Calculated properties

nonpolar o-phase (Pbcn) HfO2 (110) film with 3 layers of metal ions and vacuum on both sides, indices in the a, b, c = 4.9, 5.7, 5.2 Å setting, adsorbate-free by r²SCAN+rVV10 (remark: not checked against measurements) → mean effective coordination number CN_eff for cation plane 1 from the top surface and its counterpart from the bottom surface 5.3, mean effective coordination number CN_eff for cation plane 2 from the top surface and its counterpart from the bottom surface 5.9
slab model of the monoclinic ZrO2 (001) surface (P21/c, free-standing, 6 cation layers), 2 O adsorbed as peroxide per 27 Å² cell on each surface by r²SCAN+rVV10 (remark: not checked against measurements) → mean effective coordination number CN_eff for cation plane 1 from the top surface and its counterpart from the bottom surface 6.6, mean effective coordination number CN_eff for cation plane 2 from the top surface and its counterpart from the bottom surface 6.4, mean effective coordination number CN_eff for cation plane 3 from the top surface and its counterpart from the bottom surface 6.6
freestanding (112)-oriented tetragonal Hf0.5Zr0.5O2 (P42/nmc) thin film with a thickness of 4 cation layers, clean slab, Hf and Zr on alternating planes, indexed to a 3.6 × 3.6 × 5.2 Å bulk cell by r²SCAN+rVV10 (remark: not checked against measurements; the film left that phase as it relaxed, and what it became depends on the search) → mean effective coordination number CN_eff for cation plane 1 from the top surface and its counterpart from the bottom surface 5.5, mean effective coordination number CN_eff for cation plane 2 from the top surface and its counterpart from the bottom surface 6.4
free-standing (110)-cut membrane of rutile-structured TiO2 (P42/mnm) comprising 4 cationic layers, 2×1 cell, with 1 × (O replaced by 2 F) on each face per 38 Å² cell by r²SCAN+rVV10 (remark: not checked against measurements) → mean effective coordination number CN_eff for cation plane 1 from the top surface and its counterpart from the bottom surface 5.3, mean effective coordination number CN_eff for cation plane 2 from the top surface and its counterpart from the bottom surface 5.8
unsupported (11-20) slab of corundum-type α-Ga2O3 (space group R-3c) containing 3 cation layers, indices in the a, b, c = 5.0, 5.0, 13.4 Å setting, adsorbate-free by r²SCAN+rVV10 (remark: not checked against measurements; it may have no barrier to the lower form; only metastable) → mean effective coordination number CN_eff for cation plane 1 from the top surface and its counterpart from the bottom surface 4.5, mean effective coordination number CN_eff for cation plane 2 from the top surface and its counterpart from the bottom surface 5.4
cubic GaN (110) slab model (rock salt, Fm-3m, 5 cation layers, no substrate), zero adsorbate coverage by r²SCAN+rVV10 (remark: not checked against measurements; it may have no barrier to the lower form; only metastable) → mean effective coordination number CN_eff for cation plane 1 from the top surface and its counterpart from the bottom surface 3.9, mean effective coordination number CN_eff for cation plane 2 from the top surface and its counterpart from the bottom surface 5.7, mean effective coordination number CN_eff for cation plane 3 from the top surface and its counterpart from the bottom surface 6.0
unsupported (11-20) slab of corundum-type α-Al2O3 (space group R-3c) containing 6 cation layers, orientation given for a 4.8 × 4.8 × 13.0 Å bulk cell, top and bottom each with 2 × (O exchanged for 2 F) per 36 Å² by r²SCAN+rVV10 (remark: not checked against measurements) → mean effective coordination number CN_eff for cation plane 1 from the top surface and its counterpart from the bottom surface 5.1, mean effective coordination number CN_eff for cation plane 2 from the top surface and its counterpart from the bottom surface 5.8, mean effective coordination number CN_eff for cation plane 3 from the top surface and its counterpart from the bottom surface 5.8
a free-standing (110) film of 4 cation layers cut from cubic (fluorite, Fm-3m) CeO2, bare by r²SCAN+rVV10 (remark: not checked against measurements) → mean effective coordination number CN_eff for cation plane 1 from the top surface and its counterpart from the bottom surface 5.9, mean effective coordination number CN_eff for cation plane 2 from the top surface and its counterpart from the bottom surface 7.8